Simulation summary

Within optB88-vdW//rev-vdW-DF2, the reaction chd* → cyclo[CH2CHCHCHCHCH]* + H* on Rh(111) precovered with 3.0 PF3 per nm² (1.01 nm² cell, chd: 1,3-cyclohexadiene) (remark: the same calculation in rev-vdW-DF2 missed its lab check on clean surfaces' barriers; the saddle is mainly another motion than the bond's breaking; the clean surface's value is doubtful) is found to have an energy of the transition state less that on the clean surface, both relative to the gas of 0.11 eV.
A Ga atom (bonded to 4 O; 2.36 Å from the defect) at interstitial H (charge -1; as a hydroxyl; nearest metals Zn at 2.3 Å, Ga at 2.4 Å, Ga at 2.5 Å, Ga at 2.7 Å and Ga at 2.8 Å) in amorphous Ga-Zn-O with Ga:Zn = 2:1 was studied in LAK on r2SCAN geometries (remark: such values missed their lab check; a learned potential made the glass; metals trap two of the electrons; includes a lasting rearrangement of the glass), where its quadrupole coupling C_Q of ⁷¹Ga equals -29.0 MHz.
interstitial H in amorphous In-Si-Zn oxide (In:Si:Zn = 3:1:2) (145-atom sample no. 4, Fermi level at the conduction band minimum, against ½H2) was studied in DD-PBE0 (remark: a learned potential made the glass; the activation energy is too high, to judge by measurements on In-Ga-Zn oxides), where its lowest formation energy plus long-range migration barrier (charge +1) equals 0.63 eV.
Within r2SCAN meta-GGA, Sn substituting for Ni at the coincidence interface of NiAl(110) with O-terminated α-quartz SiO2(0001) (most stable site, one solute atom per 1.74 nm², matched at 15:8 surface cells, rotated by 30°, SiO2 strained by 2.9% and 0.8%) (remark: an idealized interface, with no sites tried inside the SiO2; the partner has distorted) is found to have a shortest Sn-Ni distance from the solute of 2.48 Å, a shortest Sn-Al distance from the solute of 2.83 Å, a shortest Sn-O distance from the solute of 3.19 Å, a Bader charge of the Sn solute of -0.02 e and a Voronoi volume of the Sn solute of 18.0 Å³.
Within rev-vdW-DF2, an ordered monolayer of the carboxylic acid C7HF5O2 (R-COOH → RCOO* + H*, R = pentafluorophenyl, H* on a surface anion) on pristine m-HfO2(-111) (remark: not checked against measurements; a small difference, which magnifies errors) is found to have a reaction energy per added molecule (on going from 2.29 to 3.44 per nm², negative if favourable) of -2.6 eV.
An In atom (bonded to 6 O; 3.40 Å from the defect) at an O vacancy (charge +2; the missing O was bonded to 4 Zn; nearest metals Zn at 2.5 Å, Zn at 2.6 Å, Zn at 2.6 Å, Zn at 2.9 Å and Zn at 3.0 Å) in amorphous In-Ga-Zn oxide (In:Ga:Zn = 5:1:6) was studied in HSE06 on r2SCAN geometries (remark: such values missed their lab check, which had only other elements; a learned potential made the glass), where its quadrupole coupling C_Q of ¹¹⁵In equals -239 MHz.
An O atom (neighbours In at 2.05 Å (which has 5 O), Zn at 2.09 Å (5 O), In at 2.11 Å (5 O), In at 2.45 Å (6 O)) in amorphous InGaZnO4 (cooled at 270 K/ps) (defect-free, quenched sample 6, 1 eV broadening, energy scale calibrated to ZnO's measured peak) was studied in LAK with a full core hole on r2SCAN geometries (remark: not checked against measurements; a learned potential made the glass), where its peak cross-section of the O K-edge absorption (1st of 3 peaks) equals 0.85 Mb, its peak cross-section of the O K-edge absorption (2nd of 3 peaks) equals 0.81 Mb and its peak cross-section of the O K-edge absorption (3rd of 3 peaks) equals 0.74 Mb.
An Y-for-Ge substitution neighboring a Si-for-Ge substitution (Y_Ge–Si_Ge) in α-quartz GeO2 in P3121, trigonal (charge -1) was studied in r2SCAN meta-GGA, where its Bader charge of O (one atom 0.8 Å from the defect's centre) equals -1.54 e, its Bader charge of O (one atom 2.3 Å from the defect's centre) equals -1.44 e, its Bader charge of O (one atom 2.5 Å from the defect's centre) equals -1.29 e, its Bader charge of O (one atom 2.7 Å from the defect's centre) equals -1.45 e, its Bader charge of O (one atom 3.0 Å from the defect's centre) equals -1.43 e and its Bader charge of O (one atom 3.3 Å from the defect's centre) equals -1.29 e.
B3-type AlN with cation-site occupancies of 12.5% Ga and 12.5% Y (stress-free, one quasi-random Al36Ga6Y6N48 cell) was studied in r2SCAN+rVV10 (remark: not checked against measurements), where its lattice constant a equals 4.488 Å.
a shorted metal-ferroelectric-metal structure of Pca2_1 Hf0.5Zr0.5O2(001) with W(110) as top and bottom electrodes (8 cation planes thick, ordered alloy, bcc W strained to fit the film, abrupt single-domain model, polarization counted from cubic fluorite, with Zr in place of all the outermost cations at its top interface, polarized away from the top interface, at the interface that the polarization points away from) was studied in r2SCAN+rVV10 (remark: not checked against measurements), where its areal density of contacts from the film's O to the electrode's W equals 18.9 per nm², its shortest length of contacts from the film's O to the electrode's W equals 2.06 Å, its mean length of contacts from the film's O to the electrode's W equals 2.17 Å, its areal density of contacts from the film's Zr to the electrode's W equals 27.8 per nm², its shortest length of contacts from the film's Zr to the electrode's W equals 2.95 Å and its mean length of contacts from the film's Zr to the electrode's W equals 3.45 Å.
An O atom (bonded to 2 In and 2 Zn; 3.32 Å from the defect) at an O vacancy holding one H (charge +1; as H on metal; the missing O was bonded to 3 In and 1 Zn; nearest metals Zn at 1.9 Å, In at 2.1 Å, In at 2.2 Å, In at 2.8 Å and Zn at 3.0 Å) in amorphous In-Ga-Zn oxide (In:Ga:Zn = 5:1:3) was studied in HSE06 on r2SCAN geometries (remark: such values missed their lab check; a learned potential made the glass), where its quadrupole coupling C_Q of ¹⁷O equals 2.64 MHz.
An O atom (bonded to Mo, and to Zn of the surface; one of 2 alike) of intact adsorbed MoO2Cl2 on bare zinc-blende ZnS(110) (coverage 0.82 per nm²) was studied in HSE06 ΔSCF on r2SCAN+rVV10 geometries (remark: not checked against measurements; less sure, as electrons probably drifted into a level that the hole pulls down), where its core-level O 1s binding-energy shift (relative to O bonded to Mo in gaseous MoO2Cl2) equals -1.57 eV.